Calculated properties

Within PBEsol ΔSCF on r2SCAN+rVV10 geometries, an N atom (in C6H18AlN3; bonded to 2 C and Al, and to Si of the surface) of reacted Al(NMe2)3 (turned into C6H18AlClN3 (with Cl from the slab, on Si)) on 2×1-reconstructed Si(100) slab with both atoms of every dimer singly Cl-terminated (surface coverage 0.85 nm⁻²) (remark: its lab check passed, but had no case like this; other products may be lower) is found to have a binding energy E_b of the nitrogen 1s level with respect to the vacuum level of the surface without adsorbates (calibrated to one measured line) of 404.66 eV. Within r2SCAN ΔSCF on r2SCAN+rVV10 geometries, an N atom (in C7H19N2Sn; bonded to 2 C and Sn, and to Zn of the surface; one of 2 alike) of the adsorbed product of the step O-H* + Sn(iPr)(NMe2)3 → O-Sn(iPr)(NMe2)2* + HNMe2 on hydroxylated wurtzite ZnO(0001), with 5.6 bridging OH per nm² (coverage 0.92 per nm²) (remark: its lab check passed, but had no case like this; the slab has an unscreened polarization field; the slab's own field lowers the top's lines by roughly 0.2 eV against the substrate's; the product may have lower forms) is found to have a binding energy E_b of the nitrogen 1s level with respect to the vacuum level of the surface without adsorbates (calibrated to one measured line) of 401.42 eV.